DFT results

Crystal, Symmetry, System, Functional, Remark, Result
a-Si3N4 with 4.3 NH2/nm² and 4.3 NH/nm², -, "C atom (bonded to 3 H and C) of intact adsorbed MeCHO, θ = 0.86 nm⁻²", HSE06 ΔSCF on r2SCAN+rVV10 geometries, "not checked against measurements; one small patch, and a learned potential made the glass; the surface is metastable, as it has a lower form; at best metastable, as a reacted form is lower", core-level C 1s binding-energy shift (relative to C bonded to 3 H and C in gaseous MeCHO) -2.27 eV
4H-silicon carbide, "P63mc, No. 186", "interstitial oxygen (O_i), 4H polytype, charge -2, atom: C with 4 Si at 1.82 to 1.95 Å and 1 O at 2.31 Å, 2.3 Å from the defect", HSE06 ΔSCF on r2SCAN geometries, such values missed their lab check, carbon 1s core-electron binding energy minus its value at the same site in the defect-free lattice -1.42 eV; C 1s XPS chemical shift vs. the mean of all carbon sites in the defect-free crystal -1.39 eV
"hydroxylated monoclinic HfO2(-111), with 2.3 terminal OH and 2.3 bridging OH per nm²", -, "C atom (in C5MoO5; bonded to O and Mo; C-O 1.14 Å, C-Mo 2.08 Å; one of 4 alike) of the adsorbed product of the step Mo(CO)6 → Mo(CO)5* + CO, coverage 0.76 per nm²", r2SCAN ΔSCF on r2SCAN+rVV10 geometries, not checked against measurements; the product may have lower forms, core-level C 1s binding-energy shift (relative to C bonded to O and Mo in gaseous hexacarbonylmolybdenum) -1.22 eV; initial-state part of the C 1s shift (relative to C bonded to O and Mo in gaseous hexacarbonylmolybdenum) -0.17 eV; final-state (screening) part of the C 1s shift (relative to C bonded to O and Mo in gaseous hexacarbonylmolybdenum) -1.05 eV
(101)-oriented α-cristobalite SiO2 with a single-silanol surface concentration of 4.9 × 10¹⁴ cm⁻², -, "C atom (in C3H8ClOSi; bonded to 2 H and 2 C) of the adsorbed product of the step O-Si(nPr)Cl2* + H2O → O-Si(nPr)Cl(OH)* + HCl (earlier: Si(nPr)Cl3 binds at O-H and loses Cl as HCl), θ = 0.61 nm⁻²", PBEsol ΔSCF on r2SCAN+rVV10 geometries, not checked against measurements; the product may have lower forms, core-level C 1s binding-energy shift (relative to C bonded to 2 H and 2 C in gaseous Si(nPr)Cl3) -0.76 eV
pristine cobalt (0001) substrate, -, "C atom (in C4H9S; bonded to 2 H and 2 C; one of 2 alike) of reacted BuSH (split into C4H9S (on Co) and H (on Co)), θ = 1.19 nm⁻²", r2SCAN ΔSCF on r2SCAN+rVV10 geometries, not checked against measurements; other products may be lower; the hole is probably overscreened in this small cell, "core-level C 1s binding-energy shift (relative to C bonded to 2 H and 2 C in gaseous BuSH, 1.52 and 1.53 Å from its heavy neighbours, after adding the adsorbate-free surface's work function) -1.04 eV; final-state (screening) part of the C 1s shift (relative to C bonded to 2 H and 2 C in gaseous BuSH, 1.52 and 1.53 Å from its heavy neighbours, after adding the adsorbate-free surface's work function) -1.78 eV"
pristine CoSi2(111) terminated by a complete Si–Co–Si triple layer, -, "C atom (in C2H5Al; bonded to 3 H and C) of reacted AlEt3 (split into C2H5Al (on Co and Si) and 2 × C2H5 (on Si)), θ = 0.91 nm⁻²", RPBE ΔSCF on r2SCAN+rVV10 geometries, not checked against measurements; other products may be lower, "core-level C 1s binding-energy shift (relative to C bonded to 3 H and C in gaseous AlEt3, after adding the adsorbate-free surface's work function) -0.84 eV"
"H/Si0.5Ge0.5(100)-(2×1) with two H per dimer, one on each atom", -, "C atom (in CO; bonded to O, and to Si and Ge of the surface) of reacted CO (inserted into a surface Ge-Si bond), θ = 0.82 nm⁻²", PBEsol ΔSCF on r2SCAN+rVV10 geometries, "not checked against measurements; one random arrangement of the alloy; other products may be lower; less sure, as electrons probably drifted into a level that the hole pulls down", C 1s BE shift (reference: C attached to O in CO vapor) -6.11 eV
pristine molybdenum (110) substrate, -, "C atom (bonded to O and 2 C, and to 2 Mo of the surface) of intact adsorbed acetylacetone (enol), θ = 0.89 nm⁻²", PBEsol ΔSCF on r2SCAN+rVV10 geometries, not checked against measurements, "core-level C 1s binding-energy shift (relative to C bonded to O and 2 C in gaseous Hacac, 1.31, 1.38 and 1.49 Å from its heavy neighbours, after adding the adsorbate-free surface's work function) -1.85 eV"